When Si_P in zinc-blende GaP [F-43m, cubic] (charge 0, spin 1/2, about Cs symmetry, nucleus: P with 4 Ga at 2.34 to 2.37 Å, 3.91 Å from the atom with the most spin) is calculated with HSE06 (remark: probably depends on the cell's size; sensitive to the k-mesh; the isotropic part lacks core polarization), the smallest-magnitude principal value of the ³¹P hyperfine tensor is -5.84 MHz, the ³¹P principal hyperfine coupling constant (intermediate in magnitude) is -8.02 MHz and the largest-magnitude eigenvalue of A(³¹P) is 30.4 MHz.